DFT results

Ti solute at the Σ9 (114)[1-10] STGB in fcc Cu, with 0.92 solute atoms per square nanometre by DFT (PBEsol) (remark: the same calculation in r2SCAN missed its lab check; a lower structure may exist) → segregation energy at the most stable site, relative to the most stable site in bulk Cu (negative = bound) -0.41 eV